Calculated properties

According to DFT-r2SCAN, RhCu2Al3 (Fmm2) (at 10 GPa) has a lattice parameter a of 4.575 Å, a lattice parameter b of 8.217 Å, a lattice constant c of 8.229 Å, a theoretical density of 6.676 g/cm³, an average nearest-neighbor distance of 2.379 Å and a shortest Cu nearest-neighbour distance of 2.287 Å.

According to r²SCAN+D3(BJ), trigonal Sb₂PI (P3m1, no. 156) (at 3 GPa) has a lattice parameter a of 3.895 Å, a lattice constant c of 24.27 Å, a theoretical density of 6.272 g/cm³, an average nearest-neighbor distance of 2.847 Å, a shortest Sb nearest-neighbour distance of 2.627 Å and a longest Sb bond length in the first coordination shell of 3.246 Å.

At the DFT-PBEsol level, monoclinic Cu₃PS₂Se₂ (C2, no. 5) shows a lattice parameter a of 11.65 Å, a lattice parameter b of 5.288 Å, a lattice constant c of 5.302 Å, a theoretical density of 5.032 g/cm³, an average nearest-neighbor distance of 2.206 Å and an angle between the a and c axes of the conventional cell of 116.3 °.

At the DFT-PBE level, rhombohedral Ni₃Y₂PCl (R3m, no. 160) (under uniaxial strain of -2% in the [0001] direction) shows a lattice parameter a of 5.371 Å, a lattice constant c of 14.74 Å, a theoretical density of 5.686 g/cm³, an average nearest-neighbor distance of 2.388 Å, a shortest Y nearest-neighbour distance of 2.716 Å and a longest Y bond length in the first coordination shell of 3.200 Å.